Simulation summary

MoOCl4* → MoCl4* + O* on Mo(110) already carrying 5.3 × 10¹⁴ Cl adatoms/cm², lateral cell area: 1.12 nm²
functional: harmonic transition-state theory on rev-vdW-DF2
remark: this method missed its lab check on clean surfaces' barriers; the layer rearranges into a higher form than its reference, and a lower one may exist; it may split as it lands; the saddle has no imaginary mode on a rigid slab; the barrier may be too low, as DFT didn't follow the whole path
log10(k_f/s⁻¹) at 200 °C: 7.8
log10(k_f/s⁻¹) at 300 °C: 8.7
log10(k_f/s⁻¹) at 400 °C: 9.2
log10(k_rev/s⁻¹) at 300 °C, per site at unit coverages: 1.9

amorphous indium gallium zinc oxide with an atomic ratio of In:Ga:Zn = 1:3:2, O atom (neighbours Ga at 1.81 Å (which has 4 O), In at 2.11 Å (5 O), In at 2.34 Å (5 O); 2.06 Å from the defect) at an O vacancy (charge +2; the missing O was bonded to 1 In, 1 Ga and 1 Zn; nearest metals Zn at 1.7 Å, Ga at 2.0 Å, In at 2.3 Å, Ga at 2.6 Å and Ga at 2.8 Å), 1 eV broadening applied, energy calibrant: measured ZnO peak
functional: r2SCAN with half a core hole
remark: not checked against measurements; a learned potential made the glass
O K-edge σ_abs at peak 1 of 3: 1.08 Mb
σ_peak (O K-edge, 2nd of 3 peaks): 1.05 Mb
O K-edge XANES intensity at the top of peak 3 of 3 (as a cross section): 0.48 Mb

(110) surface of MgF2, reaction Mg* + F* + Hhfac(g) → Mg(hfac)* + HF(g) at a top Mg atom (originally bonded to 5 F), A = 1.58 nm² per surface cell
functional: HSE06-D3(BJ)//r2SCAN+rVV10
remark: not checked against measurements
reaction energy of the ligand uptake step: -0.56 eV

fluorinated wurtzite ZnO(10-10), with 11.9 F per nm², O atom (in ClMoO2; bonded to Mo) of reacted MoO2Cl2 (split into ClMoO2 (on F, O and Zn) and Cl (on Zn)), adsorbate coverage of 0.75 per nm²
functional: PBEsol ΔSCF on r2SCAN+rVV10 geometries
remark: not checked against measurements; the surface is metastable, as it has a lower form; other products may be lower; less sure, as electrons probably drifted into a level that the hole pulls down
O 1s core-level shift (CLS) from the line of O bound to Mo in gas-phase MoO2Cl2: -0.66 eV

TiN (100), bare, reaction WOCl4 → WOCl3* + Cl*, surface cell area 1.16 nm², p = 10 Pa
functional: transition-state theory on optB88-vdW//r2SCAN+rVV10
remark: r2SCAN+rVV10 missed its lab check on sticking probabilities
Arrhenius activation energy referenced to the adsorbed state at 250 °C: 0.69 eV
lg(k/s⁻¹) for the reaction starting from the adsorbed state, 250 °C: 6.1
log10 of the reverse rate constant in s⁻¹ at 250 °C: 5.5
log10 of the gross forward rate per site in s⁻¹ at 250 °C, not corrected for the reverse reaction: 4.1

RuO4/Ru(10-11)
functional: optB88-vdW//rev-vdW-DF2
remark: the same calculation in rev-vdW-DF2 missed its lab check on binding energies; some starts fell apart, so it may be short-lived
Gibbs adsorption energy within the harmonic approximation at 200 °C and 10 Pa: -4.93 eV
Gibbs adsorption energy within the harmonic approximation at 300 °C and 10 Pa: -4.67 eV
Gibbs adsorption energy within the harmonic approximation at 400 °C and 10 Pa: -4.42 eV

bare W(110), reaction Mo(MeCp)(CO)2(NO) → Mo(MeCp)(CO)(NO)* + CO* (Mo(MeCp)(CO)2(NO) = dicarbonyl(methylcyclopentadienyl)(nitrosyl)molybdenum) at a full inhibitor layer of acetic acid (bound by AcOH → C2H3O2* + ½ H2; 7.4 per nm²), less one molecule per cell,, 1.48 nm² cell
functional: optB88-vdW//r2SCAN+rVV10
remark: not checked against measurements; other bonds change too; the inhibitors move aside, over an unknown barrier; the top may be a constrained point on the way into the layer
transition-state energy relative to the separated reactants: 2.21 eV
ΔE‡ shift of the TS level by the inhibitor (inhibited − uninhibited, best site on each): 7.78 eV

shorted MIM structure with NbN(001) plates and a (001)-oriented Pca2_1 Hf0.5Zr0.5O2 insulator, 8 cation monolayers, chemically ordered, rocksalt NbN epitaxially strained to the ferroelectric, atomically sharp interfaces, monodomain, P referenced to the Fm-3m fluorite phase
functional: r2SCAN+rVV10
remark: the same calculation in HSE06 missed its lab check; the electrode is strained by up to 6.6%; the film became distorted at an interface
electron Schottky barrier height with polarization pointing away from the interface: 2.13 eV
Φ_n (P pointing toward the interface): 1.31 eV
p-type SBH (polarization away from the interface): 2.48 eV
Schottky barrier for holes Φ_Bp (P toward the contact): 3.29 eV

the gas-phase reaction LaCl2I → LaCl2 + I
functional: a collision-limit estimate on ωB97M(2)//PBE0-D3(BJ)
remark: not checked against measurements
maximum possible log10 k∞ at 200 °C, k∞ in s⁻¹: -25.6
maximum possible log10 k∞ at 300 °C, k∞ in s⁻¹: -18.3
maximum possible log10 k∞ at 400 °C, k∞ in s⁻¹: -13.2

amorphous Ga-Zn-O with Ga:Zn = 1:1, Ga atom (with a share of the trapped electrons; neighbours O at 1.83, 1.87 and 1.96 Å; nearest metal Ga at 2.48 Å; 2.41 Å from the defect) at an O vacancy holding one H (charge -1; as H on metal; the missing O was bonded to 2 Ga and 1 Zn; nearest metals Ga at 1.9 Å, Zn at 1.9 Å, Ga at 2.4 Å, Zn at 3.2 Å and Ga at 3.3 Å)
functional: r2SCAN ΔSCF
remark: not checked against measurements; a learned potential made the glass; metals trap two of the electrons, and in HSE06 such forms are almost never as stable as charge +1; without the cell's charged background, about 0.2 eV higher per unit of positive charge
E_B(Ga 2p) − ⟨E_B(Ga 2p, defect-free film)⟩: -0.65 eV

aqueous-phase Si–N bond cleavage by H2O in the silicon nitride model cluster Si(NH2)2F-NHSiH3, 6 additional explicit water molecules, pure water, associative mechanism
functional: ωB97M-V/C-PCM//B3LYP-D4
remark: this method missed its lab check
ΔG(separated reactants → reactant complex) at 25 °C: 24.5 kJ/mol
G(TS1) − G(separated reactants) for Si–O formation at 25 °C: 45.2 kJ/mol
Gibbs free energy of the first intermediate (adduct) relative to the separated reactants at 25 °C: 38.2 kJ/mol
second-intermediate free energy referenced to the free reactants (adduct, 25 °C): 65.1 kJ/mol
ΔG(INT3, adduct) vs. separated reactants at 25 °C: -17.8 kJ/mol
G_rel of the 4th TS (H transfer, 25 °C, zero at separated reactants): 39.1 kJ/mol

gaseous Si(SiH3)2, name: bis(silyl)silicon
functional: CCSD(T)//ωB97X-D3(BJ)
IE_v: 8.69 eV
ionization energy (adiabatic): 7.89 eV

single Mg atom on free-standing ML h-BN with an N-rich 5-7 tilt grain boundary (N-N bonds, misorientation 21.8°), relaxed adsorption configuration, approached from below
functional: r2SCAN+rVV10
Bader effective charge of Mg, positive for electron loss: 1.71 e
m_Hirshfeld(Mg): 0.00 μB
net spin magnetization: 0 μB
shortest Mg-N distance: 1.90 angstrom

hydroxylated m-ZrO2(-111), bridging OH coverage 4.5 nm⁻², reaction [C6H6N]* + Ru(tmm)(CO)3 → [C6H6N]Ru(tmm)(CO)2* + CO (Ru(tmm)(CO)3 = tricarbonyl(trimethylenemethane)ruthenium) at a full inhibitor layer of aniline (bound by aniline + OH* → C6H6N* + H2O; 2.3 per nm²), less one molecule per cell,, slab cell with a surface area of 1.33 nm²
functional: optB88-vdW//r2SCAN+rVV10
remark: not checked against measurements; the separated products may be too high
reaction energy including product desorption, relative to the separated reactants: 0.74 eV

TiSi (Pnma), free-standing 0.18 nm thick (010) film, 1 atomic layer, 300 K, current along [001]
functional: RPBE on rescaled r2SCAN geometries
remark: not checked against measurements; partly reconstructed from the ideal cut; functionals differ widely on its moments; gapped, so only thermal carriers conduct and the value is very unsure
Sharvin conductance per unit width: 0.0780 G₀/nm
ballistic Landauer conductance per cross-sectional area G/A: 0.0330 ×10¹⁵ S/m²
ballistic conductance per unit area normalised by its bulk value: 0.140
conductivity ratio σ/σ_bulk assuming equal, constant relaxation times: 0.0782

amorphous Al2O3 with 7.2 OH per 100 Å² of surface, reaction O-H* + HfCpCl3 → O-Hf(C5H5)Cl2* + HCl (HfCpCl3 = trichloro(cyclopentadienyl)hafnium), slab cell with a surface area of 1.11 nm²
functional: ωB97M-V//r2SCAN+rVV10
remark: r2SCAN+rVV10 missed its lab check on barriers; a higher saddle may lie on the way; a lower path may exist; includes a surface proton's move; one patch of a glass that a learned potential made; other bonds change too; the slab has a lower form
E_TS − E_IS, with the adsorbed state as initial state (IS): 1.16 eV

elementary reaction Ta(NH2)Cl3* + H* → Ta(NH2)Cl2* + HCl* on ε-TaN(10-11) with N termination
functional: optB88-vdW//rev-vdW-DF2
remark: the same calculation in rev-vdW-DF2 missed its lab check; the saddle is mainly another motion than the bond's breaking; a reactant or product has no intact minimum
activation barrier with respect to the separately adsorbed reactants: 3.07 eV

shorted metal-ferroelectric-metal structure of Pca2_1 Hf0.5Zr0.5O2(001) with W(110) as top and bottom electrodes, t = 8 cation layers, ordered alloy, ε_xx = ε_yy = -2%, bcc W strained to film, monodomain, abrupt interfaces, P = 0 for cubic fluorite
functional: RPBE on r2SCAN+rVV10 geometries
remark: the same calculation in HSE06 missed its lab check
electron Schottky barrier height with polarization pointing away from the interface: 1.49 eV
Φ_n (P pointing toward the interface): 1.71 eV
p-type SBH (polarization away from the interface): 2.66 eV
Schottky barrier for holes Φ_Bp (P toward the contact): 2.45 eV

one Na atom on free-standing graphene with a six-atom hole (one ring) whose 6 rim atoms are replaced by O
functional: RPBE on r2SCAN+rVV10 geometries
remark: the same calculation in r2SCAN+rVV10 missed its lab check
binding energy at the most stable site, relative to the free atom (positive = bound): 1.45 eV
energy of the lowest-energy site referenced to the adatom on the pristine sheet: -1.01 eV

otherwise H-covered Si(001)-2×1 with unrebonded SB steps, reaction CH3* + H* → CH4(g) (recombinative desorption) at two neighbouring atoms of a step's edge (Si-CH3 and Si-H), 4.73 nm² cell
functional: HSE06-D3(BJ)//r2SCAN+rVV10 with a ωB97M-V cluster correction
remark: r2SCAN+rVV10 missed its lab check on barriers; a spin crossing wasn't calculated; a state with two lone dangling bonds may have a lower, spin-polarized form
activation energy: 3.25 eV

NbN (P-6m2), Cu on Nb's site, rich limits set by the pure elements or spontaneous vacancies, ignoring other compounds
functional: RPBE on r2SCAN geometries
remark: not checked against measurements
heat of solution of bulk copper at the Nb-rich limit: 3.73 eV
heat of solution of bulk copper at the N-rich limit: 1.82 eV

amorphous TiO2 with 4.1 OH per 100 Å² of surface, reaction HfI4 → HfI3* + I*, slab cell with a surface area of 1.46 nm²
functional: HSE06-D3(BJ)//r2SCAN+rVV10
remark: not checked against measurements; one patch of a glass that a learned potential made; other bonds change too
reaction energy from the separated reactants to the adsorbed products: -2.06 eV

the gas-phase dissociation ClO2⁻ → ClO⁻ + O
functional: ωB97M-V//ωB97X-D3(BJ)
remark: not checked against measurements
ΔE of dissociation at 0 K: 2.35 eV

ZrAl (Cmcm), 0.2 at.% excess Al
functional: PBEsol + dilute-defect thermodynamics
remark: the same calculation in r2SCAN missed its lab check on diffusion in compounds; a lower path may exist
effective Arrhenius activation energy at 300 °C for vacancy-mechanism diffusion along [010] via V_Al, vacancy formation included: 7.42 eV
E_a = E_f + E_m for diffusion along [010] mediated by Al antisite-vacancy pairs at 300 °C, effective value: 3.88 eV
E_a = E_f + E_m for diffusion along [010] mediated by Zr antisite-vacancy pairs at 300 °C, effective value: 6.74 eV
effective activation energy for divacancy-mediated diffusion along the b axis at 300 °C (formation + migration): 6.44 eV

the gas-phase dissociative ionization e⁻ + Zn(NHMe)2 → Zn(NHMe)⁺ + NHMe + 2 e⁻
functional: CCSD(T)//ωB97X-D3(BJ)
remark: not checked against measurements; a ground state's spin is unsure; spin-contaminated
thermodynamic threshold (T = 0 K): 11.18 eV

single silicon atom adsorbed on the Rh/Si-terminated (010) face of RhSi in the MnP structure, ideal bulk-truncated surface
functional: RPBE + transition-state theory with r2SCAN vibrations
remark: the same calculation in r2SCAN missed its lab check on pure metals' adatoms
log10 D_defect (cm²/s) at 300 °C, ⊥ [100]: -11.0
log10 [δ_sD_s (cm³/s)] across [100], 100 °C, stoichiometric compound: -28.1
log10 [δ_sD_s (cm³/s)] across [100], 300 °C, stoichiometric compound: -21.6
log10 [δ_sD_s (cm³/s)] across [100], 400 °C, stoichiometric compound: -19.8

aqueous cleavage of the Ge-O bond of Ge(GeH3)3-OH (a cluster model of germanium) by F⁻, 1 M etchant, 3 more waters treated explicitly, associative channel
functional: LC-ωPBE-D3(BJ)/SMD//B3LYP-D4
remark: this method missed its lab check
ΔG(separated reactants → reactant complex) at 25 °C: 29.9 kJ/mol
G(adduct intermediate) − G(separated reactants) at 25 °C: 48.9 kJ/mol
Gibbs free energy of TS2 (Ge–O bond cleavage with H transfer) relative to the separated reactants at 25 °C: 79.9 kJ/mol
ΔG of the product complex vs. separated reactants (25 °C): 62.3 kJ/mol

monoclinic HfO2(-111) hydroxylated to 2.3 bridged and 2.3 terminal OH groups/nm², F atom (bonded to N; one of 3 alike) of intact adsorbed NF3, adsorbate coverage of 0.76 per nm²
functional: HSE06 ΔSCF on r2SCAN+rVV10 geometries
remark: its lab check passed, but had no case like this; at best metastable, as a reacted form is lower; less sure, as electrons probably drifted into a level that the hole pulls down
F 1s core-level binding energy (CLBE, from the surface's pre-adsorption vacuum level, aligned to one measured peak): 693.79 eV

solid Ag(C10H10F7O2)(PEt3) (C10H10F7O2 has SMILES CC(C)(C)C(=O)C=C([O-])C(F)(F)C(F)(F)C(F)(F)F), molecular crystal, space group Pbcn, 8 formula units per primitive cell
functional: r2SCAN-D4//rev-vdW-DF2
remark: the same calculation in rev-vdW-DF2 missed its lab check on differences between like compounds; melting and decomposition are ignored; this method overstates metal-organics' vapor pressures, on average over tenfold; a very soft mode may overstate the entropy and pressure
decadic logarithm of the saturation pressure p_sat in Pa at 25 °C: -3.8
decadic logarithm of the saturation pressure p_sat in Pa at 100 °C: 0.8
decadic logarithm of the saturation pressure p_sat in Pa at 150 °C: 3.0
decadic logarithm of the saturation pressure p_sat in Pa at 200 °C: 4.6
T_subl at p_sat = 1 Torr: 402 K

initially bare α-quartz SiO2(0001), closed by siloxane bridges, then modified (added HF: 0.7 per nm²), recoil ejection of F from the surface, T = 0 K, cell area A = 1.44 nm², E_recoil = 8.162 eV, outward and ⊥ surface, outermost F bound to 1 surface Si, single trajectory
functional: r2SCAN molecular dynamics
potential energy gained by the system at time 6.22 fs: 2.12 eV
potential energy gained by the system at time 13.91 fs: 4.35 eV
potential energy gained by the system at time 22.9 fs: 5.78 eV
potential energy gained by the system at time 34.9 fs: 6.47 eV
potential energy gained by the system at time 51.4 fs: 6.93 eV

Pt1 Y2 (Pnma, orthorhombic), r2SCAN-relaxed structure, b < a < c
functional: LAK + Boltzmann transport with a constant mean free path
remark: the same calculation in r2SCAN missed its lab check; so anisotropic that a polycrystal's value can lie far from the mean
1/(e·abs(mean R_H)) at 295 K: 5.36 ×10²² cm⁻³
Hall mobility at 295 K divided by the mean free path in nm: 0.526 cm²/(V s)

surface reaction TiF4* + AlH2* → AlH2F* + TiF3* on the Al-terminated γ-TiAl(110) surface
functional: RPBE//rev-vdW-DF2
activation barrier with respect to the separately adsorbed reactants: 0.63 eV